When polar orthorhombic (Pca2_1) ZrO2, Al on 3.12% of cation sites, Ga on 3.12% of cation sites, compensating O vacancies on 1.56% of O sites (no applied stress, one quasirandom Zr30AlGaO63 supercell, single-domain homogeneous reversal, Pbcm-mediated, O crossing from one side of the cation planes to the other) is calculated with r²SCAN (remark: not checked against measurements), the ΔEsw (switching barrier) is 135.2 meV per formula unit, the energy difference between the reversed and initial states at fixed dopant positions is 10.1 meV per formula unit and the half of the polarisation reversal 2P_s along the c-axis is 73.9 μC/cm². When polar orthorhombic (Pca21) HfO2 with Pb on 3.12% of the cation sites and compensating vacancies on 1.56% of the O sites (stress-free, one quasi-random Hf31PbO63 cell, uniform polarization reversal through the tetragonal structure) is calculated with HSE06 on r2SCAN+rVV10 geometries (remark: not checked against measurements; the tetragonal structure is no minimum here, so the path may pass by others), the ΔEsw (switching barrier) is 78.1 meV per formula unit. When yttrium-doped wurtzite Al0.67Sc0.33N (16.7% of cation sites) (zero stress, one Al24Sc16Y8N48 SQS supercell, best unconstrained minimum-energy path found for switching 48 f.u.) is calculated with HSE06 on r2SCAN+rVV10 geometries (remark: not checked against measurements), the ΔEsw (switching barrier) is 40.0 meV per formula unit. When wurtzite Al0.67Sc0.33N in which Mg replaces 12.5% of the cations and 4.17% of the N sites are left vacant for charge compensation (zero stress, one Al26Sc16Mg6N46 SQS supercell, best unconstrained minimum-energy path found for switching 48 f.u.) is calculated with r2SCAN+rVV10 (remark: not checked against measurements; its saddle is one of uniform reversal), the ΔEsw (switching barrier) is 15.0 meV per formula unit. When polar orthorhombic (Pca21) HfO2 with uncompensated vacancies on 1.56% of the O sites ((001) film at -2% biaxial strain, Hf32O63 cell, uniform polarization reversal with oxygen crossing the cation planes, through Pbcm) is calculated with LDA (remark: not checked against measurements), the ΔEsw (switching barrier) is 134.7 meV per formula unit, the energy difference between the reversed and initial states at fixed dopant positions is 0.1 meV per formula unit and the half of the polarisation reversal 2P_s along the c-axis is 66.6 μC/cm². We ran PBEsol on polar orthorhombic (Pca21) Hf0.5Zr0.5O2 with Ca on 3.12% of the cation sites and compensating vacancies on 1.56% of the O sites ((111) film at +1% biaxial strain, one quasi-random Zr16Hf15CaO63 cell, uniform polarization reversal with oxygen crossing the cation planes, through Pbcm) (remark: not checked against measurements) and found that its ΔEsw (switching barrier) is 154.3 meV per formula unit, its energy difference between the reversed and initial states at fixed dopant positions is 0.0 meV per formula unit and its half of the polarisation reversal 2P_s along the c-axis is 67.0 μC/cm². We ran HSE06 on r2SCAN+rVV10 geometries on Pca2₁ ZrO2 with 12.5% Sc on cation sites and 6.25% F on anion sites (no applied stress, one quasirandom Zr28Sc4O60F4 supercell, single-domain homogeneous reversal, Pbcm-mediated, O crossing from one side of the cation planes to the other) (remark: not checked against measurements) and found that its ΔEsw (switching barrier) is 141.4 meV per formula unit. We ran r²SCAN on ZrO2 (polar orthorhombic Pca2₁) doped with Y on 6.25% of the cation sublattice and charge-balanced by vacancies on 1.56% of O sites (biaxially strained (0%) (001) film, single Zr30Y2O63 SQS, coherent polarization reversal, O-crossing path through Pbcm (cation planes traversed)) (remark: not checked against measurements) and found that its ΔEsw (switching barrier) is 147.5 meV per formula unit, its energy difference between the reversed and initial states at fixed dopant positions is 2.6 meV per formula unit and its half of the polarisation reversal 2P_s along the c-axis is 67.9 μC/cm².